Task: estimate the PBEsol0 result for BGa2As2Sb (space group P3m1).
Answer: calculated smallest direct gap 2.035 eV

Q: What does r2SCAN give for CaO?
A: The formation energy is -3.25 eV per atom.
Measurements on CaO (Fm-3m) find a formation enthalpy of -635.1 kJ/mol (cubic, 298 K).

Q: What does PBEsol give for gamma-Ge3N4 (space group Fd-3m, No. 227) (+1.5% [111] uniaxial strain)?
A: The energy relative to the unstrained cell is 3.490 meV/atom and the uniaxial stress, positive in tension is 7.443 GPa.

Q: What does PBEsol give for Na2PbCdCl6 (space group R3, No. 146) (uniaxial [1-100] strain of +1.5%, laterally clamped)?
A: The static dielectric constant is 10.8.

Task: estimate the r2SCAN result for Be2Zn3CdSe2Te4 (space group C2, No. 5) (-2% [100] uniaxial strain) (remark: without LO-TO splitting).
Answer: highest zone-center phonon 462 cm⁻¹

Q: What does PBEsol give for Ta2MoWN4 (space group Amm2, No. 38)?
A: The density of states within about 0.4 eV of the Fermi level is 0.391 states/eV per atom, the shear modulus (Hill average) is 207.2 GPa, the Young's modulus (Hill average) is 524.8 GPa, the highest zone-centre vibration of the computed cell is 630.3 cm⁻¹, the energy of mixing from Mo3WN4 and Ta3WN4 in the P-6m2 structure is 0.169 meV/atom and the Poisson's ratio (Hill average) is 0.266.

Task: estimate the r2SCAN result for SiGe4C (space group P3m1, No. 156) (under 4.5 GPa pressure).
Answer: lowest optical phonon at the zone centre (negative if imaginary) 66.02 cm⁻¹

Q: What does r2SCAN+rVV10 give for TiMo2NbC2 (space group Pm, No. 6)?
A: The volume is 12.8 Å³ per atom.

Task: estimate the HLE17 result for InAlPAs (space group R3m, No. 160).
Answer: calculated smallest direct gap 1.566 eV

Q: What does PET-OMat-S (machine-learned potential) give for HgIn2PbBr4 (space group C2/m, No. 12)?
A: The lowest optical phonon at the zone centre (negative if imaginary) is 14.89 cm⁻¹.

Q: What does r2SCAN+rVV10 give for B7N4P3 (space group I-4m2, No. 119)?
A: The volume is 8.1 Å³ per atom.

Task: estimate the r2SCAN+rVV10 result for Cd3BeS3Te (space group R3m).
Answer: formation energy -0.76 eV per atom

Task: estimate the PET-MAD-S 1.6 (machine-learned potential) result for Pb6S2Te3Se (space group Amm2, No. 38) (remark: doubtful: the cell and its end members may not have kept one structure).
Answer: energy of mixing from Pb3SSe2 and Pb3STe2 in the I4/mmm structure 11.22 meV/atom

Q: What does PBEsol give for chalcopyrite CdGeAs2 (space group I-42d)?
A: The lattice constant a is 5.942 Å, the lattice constant c is 11.31 Å, the density is 5.569 g/cm³ and the mean distance to the nearest neighbour is 2.491 Å.
In experiments on CdGeAs2 (I-42d), a = 5.943, c = 11.217 Å (chalcopyrite, 298 K) and the density is 5.6 g/cm³ (chalcopyrite, 298 K, crystalline).

Task: estimate the HSE06 result for Hf3ZrTi2Au3Cu3 (space group Cmm2) (+2.4% uniaxial strain along [001]).
Answer: density of states within about 0.4 eV of the Fermi level 0.432 states/eV per atom, energy relative to the unstrained cell 3.525 meV/atom and uniaxial stress, positive in tension 2.604 GPa

Task: estimate the r2SCAN result for Ba2Cd2Au4ZnHg (space group C222, No. 21).
Answer: volume 25.2 Å³ per atom

Task: estimate the r2SCAN result for Cu3AlS4 (space group I-42m, No. 121) (uniaxial [001] strain of +2.25%, laterally clamped).
Answer: density of states within about 0.2 eV of the Fermi level 0.709 states/eV per atom, energy relative to the unstrained cell 3.220 meV/atom and uniaxial stress, positive in tension 2.549 GPa

Task: estimate the LDA result for CaTlSCl (space group R3m, No. 160).
Answer: volume 26.0 Å³ per atom

Q: What does DD-RSH-CAM give for half-Heusler LiZnP ((111)-plane biaxial strain: -3%)?
A: The calculated band gap is 1.75 eV.
Experiment gives unstrained LiZnP (F-43m) a band gap of 2.04 eV (direct).

Q: What does TM give for Au3VTe4 (space group P-43m)?
A: The formation energy is -0.07 eV per atom.

Task: estimate the r2SCAN result for Na4GaCl5 (space group C2/m).
Answer: volume 23.2 Å³ per atom

Q: What does LDA give for cotunnite-type CaH2 (space group Pnma, No. 62)?
A: The formation energy is -0.75 eV per atom.
Experimentally, it has a formation enthalpy of -181.5 kJ/mol (orthorhombic).

Task: estimate the r2SCAN+SOC result for Hf2Zr2CN3 (space group P3m1).
Answer: volume 12.1 Å³ per atom

Q: What does optB86b-vdW give for Ti2WIn (space group P4/mmm) (+2% uniaxial strain along [110])?
A: The calculated band gap is 0.00 eV.